1. wurtzite GaN, vacancy-Mn pair ($\mathrm{V_{Ga}}$–$\mathrm{Mn_{Ga}}$), charge +2, spin 5/2, about Cs symmetry, nucleus: Mn with 4 N at 1.68 to 1.87 Å, part of the defect and with the most spin: HSE06 (remark: transition-metal guests' couplings missed their lab check; a state with opposed spins is lower; the ground state is unsure; the orbital term is left out, and may be large) lowest-magnitude ⁵⁵Mn principal HFCC A$_{ii}$ -9.77 MHz, principal value of A(⁵⁵Mn) with the second-largest magnitude -24.9 MHz, ⁵⁵Mn principal hyperfine coupling constant (largest in magnitude) -61.0 MHz, core contribution to the isotropic hyperfine coupling A$_{iso}$(⁵⁵Mn) -108 MHz